First-principles data

formula	space group	system	method	result
FeCo (010) surface	Imma	7.9 Å thick	EAM (force field)	specific surface energy 1.8 J/m2
Al2ScN3	P63mc	neutral missing N atom (next to 4 Al), vs. pure elements, 48 atoms/cell	r2SCAN	E_form 6.0 eV
β-Ge3N4	P63/m	-	PBEsol	calculated energy band gap 2.1 eV
GaBP2	R3m	neutral P on the Ga site, vs. pure elements, 28 atoms/cell	r2SCAN	E_form 1.8 eV